| Formula | Case | Method | Remark | VBM of the upper half of the slab vs. vacuum [eV] | CBM of the slab's upper half vs. vacuum [eV] |
|---|---|---|---|---|---|
| rearranged form of amorphous InGaZnO4 with OH | simulation cell with a 1.16 nm² cross-section parallel to the surface | r2SCAN+rVV10 | one patch of a glass that a learned potential made | -6.33 | -4.21 |
| hydroxyl-terminated monoclinic-phase HfO2(001) carrying 7.6 bridging OH groups per nm², after 7.6 OH groups per nm² were each replaced by one Cl | simulation cell with a 1.05 nm² cross-section parallel to the surface | HSE06//r2SCAN+rVV10 | - | -8.32 | -2.98 |